formula	symmetry	theory	result
Cd(SH)Br	P6$_3$mc, no. 186	r2SCAN+rVV10	volume per atom 21.6 Å^3/atom
KAgCd	Imm2, no. 44	r²SCAN	volumetric mass density 5.03 g/cm^3; signed distance to the hull of all other phases (positive above) 41 meV per atom; cohesive energy (E$_{coh}$) 1.62 eV per atom; total DOS at the Fermi energy 0.36 per eV per atom
vanadium(II) oxide (VO)	Pmmn, no. 59	r2SCAN+U	MFP above which phonons contribute half of κ$_L$ at 300 K from the Boltzmann transport equation with r²SCAN+U 76.1 nm; Γ$_{4ph}$/Γ$_{total}$ of heat-carrying phonons (r²SCAN+U, T = 300 K) 6.24 %
Sr3Ta2O7	I4/mmm	r²SCAN	volume per atom 13.9 Å^3/atom